crystal & case & method & remark & result \\
\hline
4H-SiC & boron dopant on a carbon site paired with a boron dopant on a carbon site (BC–BC), kk configuration on the C sublattice in 4H, +1 charge state, total spin 1/2, near-C1 symmetry & HSE06 & probably depends on the cell's size & net spin on all the B atoms 0.23 electrons; net spin on all the C atoms 0.65 electrons; net spin on all the Si atoms 0.12 electrons \\
the gas-phase reaction Mg(tBu)2 → Mg(tBu) + tBu & - & a collision-limit estimate on PBE0-D3(BJ) & not checked against measurements & log10 of an upper bound on the high-pressure rate constant in s⁻¹ (200 °C) 1.4; log10 of an upper bound on the high-pressure rate constant in s⁻¹ (300 °C) 4.6; log10 of an upper bound on the high-pressure rate constant in s⁻¹ (400 °C) 6.9 \\